Computed values

Within HSE06, Au on Ge's site in rutile GeO2 (P42/mnm) (charge -1, spin 1, about D2h symmetry, nucleus: O with 3 Ge at 1.85 to 1.90 Å, 4.39 Å from the atom with the most spin, mean of 2 alike) is found to have a smallest-magnitude principal value of the ¹⁷O hyperfine tensor of -8.67 MHz, a ¹⁷O principal hyperfine coupling constant (middle by magnitude) of -8.70 MHz, a largest-magnitude principal value of the ¹⁷O hyperfine tensor of -11.9 MHz and a core-polarisation term of the isotropic ¹⁷O HFCC of 0.58 MHz. hydrogen interstitial (H_i) in amorphous In-Ti oxide with In:Ti = 5:1 (mean across samples) was studied in HSE06 (relaxed in HSE06) + transition-state theory with r2SCAN prefactors (remark: a learned potential made the glass; the activation energy is too high, to judge by measurements on In-Ga-Zn oxides), where its log10 diffusion coefficient (cm²/s) of the defect with charge +1 at T = 100 °C equals -18.4, its log10 diffusion coefficient (cm²/s) of the defect with charge +1 at T = 200 °C equals -14.7, its log10 diffusion coefficient (cm²/s) of the defect with charge +1 at T = 300 °C equals -12.4 and its log10 diffusion coefficient (cm²/s) of the defect with charge +1 at T = 400 °C equals -10.7. Within r²SCAN, a Mg atom occupying a Ga lattice site neighboring an As monovacancy in GaAs (charge +2, atom: Ga with 3 As at 2.39 to 2.40 Å, 3.0 Å from the defect) is found to have a ground-state Bader charge of Ga of 0.60 e and a Ga Bader charge variation ΔQ with respect to the perfect lattice of -0.07 e. Within DD-PBE0 on HSE06 geometries, a substitutional Te dopant neighboring F at an interstitial site in Si (charge 0, spin 1/2, about C3v symmetry, nucleus: Si with 1 F at 1.72 Å, 3 Si at 2.36 Å and 1 Te at 2.90 Å, 4.5 Å from the atom with the most spin) (remark: the cell is far too small for this state; sensitive to the k-mesh) is found to have a Voronoi spin population of the atom of 0.005 electrons. Within RPBE//rev-vdW-DF2, the elementary step CuCl* → Cu* + Cl* on the Al-terminated θ-CuAl2(001) surface pre-covered with 5.5 Cu per nm² (A = 1.46 nm²) (remark: the layer has a lower arrangement that the search missed; the surface itself rearranges; the layer rearranges into a lower form than its reference; a lower path, on which other bonds change too, may exist) is found to have a transition-state energy relative to the gas-phase reactant of -2.79 eV. A Be atom occupying a Ga lattice site neighboring a Zr atom occupying a Ga lattice site in β-Ga2O3 (#12) (charge +1, spin 1/2, on the Ga site with 4 O at a mean 1.84 Å and the Ga site with 6 O at a mean 2.00 Å, about C1 symmetry, nucleus: Ga with 6 O at 1.92 to 2.11 Å, 2.11 Å from the atom with the most spin) was studied in HSE06, where its CQ(⁶⁹Ga) equals 22.0 MHz, its η_EFG equals 0.22, its Voronoi spin population of the atom equals -0.006 electrons, its local s-channel spin population (PAW-sphere projection) equals -0.003 electrons, its p-orbital spin population in the atom's PAW sphere equals -0.006 electrons and its d-projected spin magnetization within the atom's PAW sphere equals -0.001 electrons. An N atom (bonded to 4 Ga at 1.93 to 1.97 Å; 4.2 Å from the defect's centre; 1.6 Å into the GaN from the interface at the Ga face (0001) of GaN) at an N vacancy with added H (charge 0; 0.9 Å into the GaN from the interface at the Ga face (0001) of GaN) in a stack of Al0.25Ga0.75N/GaN(0001) with the Al0.25Ga0.75N coherently strained to the substrate was studied in HSE06 ΔSCF (remark: atoms' shifts narrowly missed their lab check; one small model of the interface; the alloy is an ordered stand-in), where its XPS binding-energy shift of N 1s from the same atom's defect-free value equals -0.24 eV. Within r²SCAN, ZrO2 + 6.25 at.% Nd (cation basis), orthorhombic Pbca, antipolar, with 1.56% of O sites empty to balance the dopant charge (epitaxially strained to the (111) plane of the polar phase at 0% biaxial strain, in its own lowest-energy orientation, single Zr30Nd2O63 SQS) (remark: not checked against measurements) is found to have an energy referenced to the polar Pca21 film of -3.7 meV per formula unit.